{"formula": "a-HfO2 (6.7 OH/nm²)", "case": "Hf atom (in C7H11HfN; bonded to N and 5 C, and to 3 O of the surface) of the adsorbed product of the step O-H* + O-Hf(C5H5)(NMe2)2* → (O)2Hf(C5H5)(NMe2)* + HNMe2 (earlier: HfCp(NMe2)3 binds at O-H and loses NMe2 as HNMe2), at a coverage of 0.84/nm²", "xc": "HSE06 ΔSCF on r2SCAN+rVV10 geometries", "remark": "not checked against measurements; one small patch, and a learned potential made the glass; the product may have lower forms; less sure for a transition metal in a compound", "core-level Hf 4f7/2 binding-energy shift (relative to Hf bonded to 3 N and 5 C in gaseous HfCp(NMe2)3) [eV]": 0.14}